When NaCl (Fm-3m) (in shear on (110) along [1-10], other stresses relaxed) is calculated with DFT (r2SCAN), the lowest phonon frequency (over a small supercell's wavevectors without the translations, negative if imaginary, at 14% shear strain) is 0.46 THz.